Calculated properties

According to DD-PBE0 on HSE06 geometries, a complex of a N dopant on an O site and a Zr dopant on a Hf site in o-HfO2 [Pca21] (charge 0, spin 1/2, on the O site with 3 Hf at a mean 2.10 Å, about C1 symmetry, nucleus: Hf with 6 O at 2.04 to 2.26 Å and 1 N at 2.18 Å, 2.18 Å from the atom with the most spin) (remark: the electron may be partly the host's own; the isotropic part lacks core polarization) has a ¹⁷⁷Hf Fermi contact hyperfine interaction of -20.3 MHz and a ¹⁷⁷Hf anisotropic hyperfine parameter b (A∥ = a + 2b) of -0.44 MHz.